Within r²SCAN, dangling bond on a germanium atom with two Ge and one O nearest neighbors, in the vicinity of the SiO2/Ge(001) interface (0.6 Å into the Ge from interface 1, total charge 0, reaction: Ge• + HCl → Ge-Cl + H) (remark: one path at one site in one model; a route with other bond changes is lower; the released atom ends up bonded, not free; an end point may not be fully relaxed; may include a change elsewhere in the stack; more than one step, with one saddle converged; not checked against measurements) is found to have a transition-state energy relative to the isolated neutral dangling bond and gas-phase HCl of 1.71 eV.